Calculated properties

formula & case & method & remark & result \\
\hline
reaction Ru(C2H5)Cp(CO)2* → Ru(C2H5)(CO)2* + (Cp)* on Ru(0001) precovered with 1.3 (Cp) per nm² & 1.59 nm² surface supercell & harmonic transition-state theory on r2SCAN+rVV10//rev-vdW-DF2 & the same calculation in rev-vdW-DF2 missed its lab check on clean surfaces' barriers; no saddle, and the path may rise further; may be too fast, as any rise to the separated fragments isn't counted & log₁₀ of the forward rate constant k$_{f}$ (s⁻¹) at 200 °C 12.4; log₁₀ of the forward rate constant k$_{f}$ (s⁻¹) at 300 °C 12.5; log₁₀ of the forward rate constant k$_{f}$ (s⁻¹) at 400 °C 12.6; log10 of the reactive sticking probability at 300 °C, assuming no blocking by the layer 0.0 \\
reaction Ir(C2H4)2(acac)* → Ir(CH3C(O)CC(CH3)O)(C2H4)2* + H* on Ir(111) precovered with 15.5 Zn per nm² & 1.61 nm² cell, acac: acetylacetonate & harmonic transition-state theory on rev-vdW-DF2 & this method missed its lab check on clean surfaces' barriers; the barrier may be far too high, as the path may not begin at the reactant's lowest pose; may be too fast, as any rise to the separated fragments isn't counted & log₁₀ of the forward rate constant k$_{f}$ (s⁻¹) at 200 °C -1.9; log₁₀ of the forward rate constant k$_{f}$ (s⁻¹) at 300 °C 0.6; log₁₀ of the forward rate constant k$_{f}$ (s⁻¹) at 400 °C 2.3; log10 of the probability of reaction per surface impingement from the gas at 300 °C -10.9 \\
reaction Mo(PhMe)2* → Mo(cyclo[C(CH2)CHCHCHCHCH])(PhMe)* + H* on Mo(110) precovered with 9.1 NH per nm² & 1.75 nm² surface supercell & harmonic transition-state theory on rev-vdW-DF2 & this method missed its lab check on clean surfaces' barriers; the layer has a lower arrangement that the search missed; the barrier may be too high, as the path starts above the reactants' lowest state; the layer rearranges into a higher form than its reference, and a lower one may exist; may be too fast, as any rise to the separated fragments isn't counted & log₁₀ of the forward rate constant k$_{f}$ (s⁻¹) at 200 °C 5.8; log₁₀ of the forward rate constant k$_{f}$ (s⁻¹) at 300 °C 7.1; log₁₀ of the forward rate constant k$_{f}$ (s⁻¹) at 400 °C 8.0 \\
reaction SiH3CH3* → CH3* + SiH3* on Co/Si-terminated CoSi(100) precovered with 3.2 Me-amd per nm² & 1.56 nm² cell, Me-amd: N,N'-dimethylacetamidinate & harmonic transition-state theory on rev-vdW-DF2 & this method missed its lab check on clean surfaces' barriers; it may split as it lands; the layer has a lower arrangement that the search missed & log₁₀ of the forward rate constant k$_{f}$ (s⁻¹) at 200 °C -1.0; log₁₀ of the forward rate constant k$_{f}$ (s⁻¹) at 300 °C 1.4; log₁₀ of the forward rate constant k$_{f}$ (s⁻¹) at 400 °C 3.1 \\